Calculations on Ga-site In in orthorhombic NiGaAlO4 (Imma, no. 74) (site fraction 1/4) with GGA-PBEsol (remark: not the ground state) yield a calculated widest gap near the Fermi level of 0.701 eV and a calculated gap between filled and empty levels of 0.701 eV.

With HSE, we obtain for a (110) film of MgCu2In (about 11 Å thick, with Ag for the outermost Cu) (remark: doubtful) a work function of 4.29 eV.

Calculations on In-site As in rock-salt indium(II) telluride (12.5% As-doped) with PBEsol+SOC yield a density of states within about 0.4 eV of the Fermi level of 0.439 states/eV per atom.

With vdW-DF-cx, we obtain for a (100)-oriented orthorhombic CdZnO2 surface (Pna21, no. 33) (14.7 Å thick) a calculated smallest direct gap of 0.465 eV.